[PET-OMAD-S (machine-learned potential)] ordered Ta0.5Nb0.5N (P-6m2): V/N = 10.4 Å3/atom
[MACE-MPA-0 (machine-learned potential)] BaCaSr2Zr4O12 (Imm2) (remark: doubtful: the cell and its end members may not have kept one structure): ΔE_mix vs. Amm2 BaSrZr2O6 and Amm2 CaSrZr2O6 = 3.694 meV atom⁻¹
[LDA] TiZrTe4 (P2/m) (remark: doubtful: the k-mesh, or the interpolation on it, may be too coarse): density of states within about 0.2 eV of the Fermi energy = 0.388 states/eV per atom
[WC] W2MoSi6(100) surface (C2/m), 15.6 Å film: density of states within about 0.2 eV of the Fermi energy = 0.315 states/eV per atom
[LDA] diamond cubic Si(001) surface, 4.1 Å film, hydrogen-capped: conduction band minimum below the vacuum level = 3.68 eV
[PBE+D3(BJ)] GeSi5N8 (Pm), neutral N vacancy (site 1 of 8), 28-atom cell: largest atomic spin magnetic moment = 0.209 Bohr magnetons
[WC] Ni (Fm-3m): net magnetization = 0.62 Bohr magnetons per atom [experiment: saturation moment per atom = 0.61 μB (fcc, 0 K)]
[PBEsol] InScCdO4 (R3m), fluorine atom occupying an oxygen lattice site (next to 3 Sc), 1 in 16: unit cell dimension a = 3.469 Å, length of lattice vector c = 27.78 Å, doped-site bond distance d_avg, averaged over the 3 nearest neighbours = 2.069 Å, volumetric strain based on volume per atom = 1.239 %
[LDA] KRbSn2O3 (R-3m): unit cell dimension a = 5.948 Å, length of lattice vector c = 14.27 Å
[LDA] Cu5PdP2As2 (Fmm2): density of states within about 0.4 eV of the Fermi energy = 0.520 states/eV per atom
[r²SCAN] ordered Sn0.25Si0.75 (P2/m): shortest distance between non-H atoms = 2.334 Å
[PBE] hexagonal WC, under +0.5% of biaxial strain in the (0001) plane: unit cell dimension a = 2.939 Å, length of lattice vector c = 2.842 Å [experiment: unstrained WC (hexagonal, MoC type, P-6m2): a = 2.9, c = 2.831 Å]